{"formula": "Pt5Pa", "sg": "P-3m1, No. 164", "case": "no spin", "xc": "r2SCAN", "energy of formation [eV per atom]": -0.74}
{"formula": "In2GaN3", "sg": "Cmc21", "case": "neutral N vacancy, N-rich", "xc": "r2SCAN", "defect formation energy [eV]": 1.21}